DFT results

compound & symmetry & method & computed band gap [eV] & measured \\
\hline
cuprous nitride (Cu$_3$N) & Pm-3m & r²SCANh & 0.8 & band gap 1.75 eV \\
RbPO3 & P21/c & DD-r²SCANH with spin-orbit coupling & 9.9 & - \\
SrPdSnF & P4/nmm & r2SCAN meta-GGA & 0.0 & - \\
magnesium tetrahydroaluminate (MgAl$_2$H$_8$) & P1 & HSE06 hybrid DFT & 4.2 & - \\